Calculated properties

At the DFT-r2SCAN level, Mg2Ge2As3P (space group C2) shows a Pugh ratio (K/G) of 2.03, a longitudinal sound velocity of 5.15 km s⁻¹, a transverse sound velocity of 2.81 km s⁻¹, an average speed of sound of 3.13 km s⁻¹, a Debye characteristic temperature of 324 K and a κ_min of 0.72 W/m-K.

At the DFT-r2SCAN level, CaAu2Ga3 (space group C2/m, No. 12) shows a mean atoms-in-molecules (AIM) charge on Ca of 1.41 e, a mean atoms-in-molecules (AIM) charge on Au of -1.14 e and a mean atoms-in-molecules (AIM) charge on Ga of 0.29 e.

At the DFT-r2SCAN level, NaPu(PO4)2 (space group C2/m, No. 12) shows a formation energy per atom of -2.55 eV/atom.

At the DFT-r2SCAN level, FeCo7Ni2 (space group P-1, No. 2) shows an ωp of 6.25 eV, an RMS Fermi velocity of 4.35 ×10⁵ m/s, a product of resistivity and mean free path of 8.58 ×10⁻¹⁶ Ω m², a minimum plasma frequency of 6.07 eV, a Drude plasma energy (maximum over directions) of 6.38 eV and a ρλ along the most favorable axis of 7.86 ×10⁻¹⁶ Ω m².

At the DFT-r2SCAN level, SrPdAgGa2 (space group I-4m2, No. 119) shows a mean atoms-in-molecules (AIM) charge on Sr of 1.43 e, a mean atoms-in-molecules (AIM) charge on Pd of -0.81 e, a mean atoms-in-molecules (AIM) charge on Ag of -0.54 e and a mean atoms-in-molecules (AIM) charge on Ga of -0.04 e.

According to DFT-r2SCAN, SmPdZn (space group P-62m) has a CIELAB lightness L* of 78, a CIELAB a* of -2, a b* (CIELAB color) of 6 and a CIELAB chroma of 7.

According to r2SCAN+rVV10, CrSeCl (space group P3m1) has a saturation magnetisation μ_0M_s of 0.54 T.

At the r2SCAN shifted to the HSE06 gap level, Sr2ScInS5 (space group Cmc21, No. 36) shows a refractive index na at 589 nm of 2.49, a refractive index nb at 589 nm of 2.45 and an index of refraction along c at a wavelength of 589 nm of 2.48.